Simulation summary

* ZrVS2Se2 in #6, two-dimensional crystal, 1 layer: PBE+D3(BJ) net spin moment 0.18 μB/atom